Simulation summary

Calculations on TiGe (No. 65) (using the TiSi cell parameters) with HSE06 (remark: without LO-TO splitting) yield a top zone-centre optical mode of 325 cm^-1.